DFT results

gaseous LaH(iPr)2⁻, doublet, rearranged, anion of: hydridodiisopropyllanthanum
functional: ωB97X-D3(BJ)
shortest d(La–H): 2.231 angstrom
shortest d(La–C): 2.507 angstrom